First-principles data

pristine tetragonal W2N(001) adopting the β-Mo2N structure, Mo(CO)6 adsorbed, 1.46 nm² cell | rev-vdW-DF2//r2SCAN+rVV10 (remark: not checked against measurements; a lower, reacted state exists; its electronic state is in doubt; the slab has a lower form) | adsorption energy of the intact molecule, negative when bound: -3.68 eV
adsorbate-free amorphous HfO2, HfCl4 adsorbed on a full inhibitor layer of aniline (bound by aniline → C6H6N* + H*; 1.7 per nm²), 1.19 nm² cell | optB88-vdW//r2SCAN+rVV10 (remark: not checked against measurements; one patch of a glass that a learned potential made) | adsorption energy of the intact molecule, negative when bound: -2.19 eV
bare Ru(0001) slab, HfCl4 adsorbed on a full inhibitor layer of ethanol (bound by EtOH → C2H5O* + ½ H2; 5.7 per nm²), 1.57 nm² cell | optB88-vdW//r2SCAN+rVV10 (remark: not checked against measurements; it binds more strongly between the inhibitors) | adsorption energy of the intact molecule, negative when bound: -0.47 eV
θ-TaN(0001), with a full layer of NH in the places of the next N, (dimethylamino)trimethylsilane adsorbed, 0.89 nm² cell | optB88-vdW//r2SCAN+rVV10 (remark: not checked against measurements; a structure isn't fully relaxed; its electronic state is in doubt) | adsorption energy of the intact molecule, negative when bound: -0.77 eV